Simulation summary

With LAK, we obtain for PbSi3CGe3 (Pmm2) a formation energy per atom of 0.32 eV/atom.
Calculations on Au5In (P-6m2) with optPBE-vdW yield a formation energy per atom of 0.02 eV/atom.